Simulation summary

r2SCAN run on Sc6Te2Se in C2/m finished: spectral width of the hyperbolic region = 0.00 eV, C* (CIE L*C*h) = 7, L* value = 73.4, a* value = 0.00, b* = 7, minimum plasma energy over polarizations = 1.51 eV
r2SCAN run on Cu7Al in Fm-3m finished: middle principal plasma frequency normalised by the highest = 1, solar absorptance of a flat surface = 21 %, luminous transmittance in daylight (200 nm film) = 0.00 %, Q_LSP (−ε′/ε″) at 555 nm = 0.94, reflectance at 555 nm = 65 %, polarization contrast in reflectance at 555 nm = 0 points
PBEsol run on Nb2Ta2Ti in C2/m, No. 12 finished: formation energy = 0.0 eV/atom
r2SCAN+rVV10 run on 4H(a)-TaSe2 finished: spectral width of the transparent region above the lowest plasmon frequency = 0.51 eV, spectral width of the hyperbolic region = 0.17 eV, C* (CIE L*C*h) = 5, L* value = 62, a* value = 1, b* = -5
r2SCAN run on HgTl6 in R-3, (32-51) surface (remark: perhaps lowered by a distortion) finished: surface energy σ = 0.3 J/m2
Boltzmann equation in r2SCAN run on WAl2O6 in P-31m, No. 162 finished: proportion of κL due to wave-like phonon tunnelling at room temperature (Boltzmann equation, r2SCAN) = 1.57 %, max/min LTC anisotropy at room temperature (DFT-r2SCAN + BTE) = 1.21, κ_lat along the lowest-conductivity axis (T = 300 K, r²SCAN) = 21.4 W m-1 K-1, average relative linewidth ⟨Γ/ω⟩ at room temperature from the r2SCAN phonon Boltzmann equation = 0.84 %, mean κ_lat at room temperature obtained by solving the phonon Boltzmann equation with r2SCAN force constants = 22.84 W m-1 K-1
r2SCAN, with independent particles run on Co2FeAl in Fm-3m finished: imaginary refractive index k of the film at 248 nm = 1.72, thin-film refractive index (n) at λ = 248 nm = 1.69
r2SCAN+rVV10 run on ruarsite (RuAsS) in P21/c finished: average volume per atom = 16 Å³ per atom
strained cells' levels (r2SCAN, without spin-orbit coupling) run on ZnMgO2 in P3m1, No. 156 finished: deformation potential Ξ of the conduction band = 3.3 eV
r2SCAN+rVV10 run on Sc2S3 in Fddd, No. 70 finished: average volume per atom = 21 Å³ per atom
r2SCAN run on ScAlO3 in P63cm, temperature: 900, carriers: electrons, doping: 19 finished: P-wave modulus (AMSET input) = 353 GPa
r2SCAN+U+V (U and V by linear response) run on Zr2MnSe4 in C2/m, No. 12, element: Mn finished: highest r2SCAN+U+V on-site magnetic moment = 4.52 μ_B
r2SCAN run on CeSiO4 in I4_1/amd, No. 141 finished: shear modulus G = 62 GPa, elastic modulus (E) = 165 GPa
HSE06 with spin-orbit coupling where it matters, over all directions run on ZnAlAsS in Pmn21 finished: electron effective mass = 0.29 m_0
r2SCAN+U run on ZnV3O8 in Iba2 finished: calculated VBM–CBM gap = 1.6 eV
r2SCAN with independent particles and HSE06's gap, where absorption reaches 1 per μm run on ScKGe2O6 in C2/c, No. 15 (remark: by direct transitions alone, 0.34 eV above the indirect gap) finished: photon energy at which the absorption coefficient reaches 1 μm⁻¹ = 5.95 eV
r2SCAN+U run on CuMg30MnO32 in P4/mmm finished: formation energy = -2.9 eV/atom
r2SCAN run on Fe8Mn3Si5 in Pm-3m, No. 221 finished: magnetic moment = 0.0 μ_B/atom
r2SCAN run on EuRhIn2 in Cmcm, (041) surface finished: workfunction = 3.4 eV
r2SCAN run on CdCu4Hf in F-43m, No. 216 finished: theoretical density = 10.70 g/cm³, decomposition energy ΔEd (compound minus competing phases) = -24 meV per atom, cohesive energy (E_coh) = 3.99 eV/atom, DOS at EF = 0.12 per eV per atom
Boltzmann equation in r2SCAN, with Li's mass set to 1 run on LiLa2NbO6 in P21/c, temperature: 300, mass of: Li, mass: 1.0 finished: coherence fraction κC/(κP + κC) at room temperature from r2SCAN BTE calculations with one element's mass modified = 17.00 %, four-phonon scattering fraction for heat-carrying modes at room temperature from the Boltzmann transport equation with r2SCAN and an altered atomic mass for one element = 7.0 %, mean free path Λ50 at which the normalized cumulative κ_lat reaches 0.5 (r²SCAN BTE, one element's mass modified, T = 300 K) = 32.2 nm, κL along a at room temperature (BTE, r2SCAN, one element's mass modified) = 2.71 W m-1 K-1, r2SCAN lattice thermal conductivity κ_lat in the b direction at room temperature from the Boltzmann transport equation with one element's mass altered = 1.91 W m-1 K-1, κL along c at room temperature (r2SCAN BTE, mass of one atomic species changed) = 2.63 W m-1 K-1
HSE06 run on Ga2Sr3N4 in Pnna, No. 52 finished: formation energy = -0.6 eV/atom
anisotropic Eliashberg theory in PBEsol run on Nb2InC MAX phase in P63/mmc finished: anisotropic Eliashberg Tc = 0.0 K; vs experimental value: superconducting temperature 7.5 K
r2SCAN run on Ir3UB2 in P6/mmm, No. 191 (remark: the magnetic order is undecided) finished: magnetic moment = 0.0 μ_B/atom